gas-phase dissociative electron attachment e⁻ + V(NMe2)4 → V(NMe2)3 + NMe2⁻; B2GP-PLYP-D3(BJ)//ωB97X-D3(BJ) (remark: not checked against measurements); thermochemical threshold energy at 0 K 2.88 eV
amorphous InGaZnO4 of low density (4.75 g/cm³), Zn atom (bonded to 4 O at 1.93 to 2.10 Å), defect-free, quenched sample 4; HSE06 on r2SCAN geometries (remark: such values missed their lab check; a learned potential made the glass; the sign means little, as η is near 1); quadrupole coupling C_Q of ⁶⁷Zn 26.0 MHz
otherwise adsorbate-free GaN(11-20) surface, reaction H* + H* → H2(g) (recombinative desorption) at two bonded surface atoms (Ga-H and N-H), lateral cell area of 1.14 nm²; r2SCAN+rVV10 (remark: not checked against measurements); reaction energy (to the separated products) 1.23 eV; reaction energy (to the adsorbed products, before desorption) 1.08 eV; desorption energy of the gaseous product 0.15 eV
HZO (HfZrO4) (Pc), Ga_Hf center, polar orthorhombic phase, Hf and Zr in alternate (001) planes, charge -2, spin 1/2, about C1 symmetry, nucleus: O with 1 Hf at 2.01 Å, 1 Zr at 2.10 Å and 1 Ga at 2.12 Å, 2.12 Å from the atom with the most spin; HSE06 (remark: this charge is never the stable one); isotropic ¹⁷O hyperfine coupling a -57.8 MHz; axial ¹⁷O hyperfine coupling b (A∥ = a + 2b) -5.96 MHz; quadrupole coupling eQVzz/h of ¹⁷O 2.02 MHz; field-gradient asymmetry η 0.76; net spin on the atom (in its Voronoi cell) 0.048 electrons; net s spin on the atom (in its PAW sphere) 0.006 electrons
C2H4 on Rh(111); rev-vdW-DF2; zero-point energy change on adsorption 0.05 eV; net Bader charge on the adsorbate -0.03 e; work function change on adsorption (one adsorbate per 1.01 nm²) -0.49 eV; highest harmonic wavenumber of the adsorbate 3083 cm-1
[SiO2(OH)2]2- + C2H4O3 = [SiO(C2H2O3)(OH)2]2- + H2O (aqueous), ligand, in any protonation state: glycolate; DLPNO-CCSD(T)/CBS//B3LYP-D4 plus ωB97M-V/SMD solvation with no outer waters (remark: not checked against measurements, and ωB97M-V/SMD's mean absolute error on binding constants is 8.1 log units); log10 of the equilibrium constant at 25 °C 15.1
NbF5 + Al(N(CH3)2)3 → Nb(N(CH3)2)F4 + Al(N(CH3)2)2F (ligand exchange, gas phase); PBE0-D3(BJ)//ωB97X-D3(BJ) (remark: not checked against measurements); reaction enthalpy at 298 K -63.0 kJ/mol
GaN:Zn (P6₃mc) with [Zn] = 9.2×10²⁰ cm⁻³ (2.08% of Ga sites), non-SOC calculation, ordered array of neutral impurities, host at its undoped r2SCAN lattice constants; r2SCAN (remark: not checked against measurements); shift on doping of the lowest level into which the valence band edge splits -0.363 eV; spectral weight of the lowest level into which the valence band edge splits 10 %; shift on doping of the second-lowest level into which the valence band edge splits 0.108 eV; spectral weight of the second-lowest level into which the valence band edge splits 88 %
pristine Ru(0001), C atom (bonded to H and 2 C, and to Ru of the surface; one of 4 alike) of intact adsorbed benzotriazole, at a coverage of 0.99/nm²; r2SCAN ΔSCF on r2SCAN+rVV10 geometries (remark: its lab check passed, but had no case like this); core-level C 1s binding energy (from the Fermi level, calibrated to one measured line) 284.27 eV
Ni(111) surface reaction H* + Zn(C2H5)* → C2H6* + Zn*; RPBE//rev-vdW-DF2; activation barrier from the separately adsorbed reactants 1.62 eV
the transition state of the gas-phase oxidative addition RhCp + NH3 → RhH(NH2)Cp, singlet path; ωB97X-D3(BJ); N-H distance (breaking bond) 1.38 Å; N-H Mayer bond order (breaking bond) 0.46; Rh-N distance (forming bond) 2.03 Å; Rh-N Mayer bond order (forming bond) 0.54; Rh-H distance (forming bond) 1.61 Å; Rh-H Mayer bond order (forming bond) 0.54
elementary step MoF2* → MoF* + F* on O-covered Mo(110) with 6.2 preadsorbed O atoms per nm², lateral cell area: 1.12 nm²; RPBE//rev-vdW-DF2 (remark: this method puts whole depositions too far uphill; the layer rearranges into a higher form than its reference, and a lower one may exist); reaction energy (each species adsorbed separately) 0.06 eV